Formula & Theory & Intrinsic activation energy of the surface step, from the adsorbed reactant [eV] \\
\hline
the reaction RuH(PF3)2* → Ru(PF3)2* + H* on Ru/Si-terminated CsCl-type RuSi(110) & RPBE//rev-vdW-DF2 & 0.62 \\